{"formula": "MoO2(NH3)Br* dissociation to MoO2Br* + NH3* on β-Mo2N(001) (Mo/N termination)", "xc": "rev-vdW-DF2", "Mo–N distance in the transition state, breaking bond [Å]": 3.26, "modulus of the imaginary harmonic frequency of the transition structure on a rigid slab [cm-1]": 168, "q_Bader(ads) at the TS [e]": -0.89, "ZPE difference between transition state and initial state [eV]": -0.02}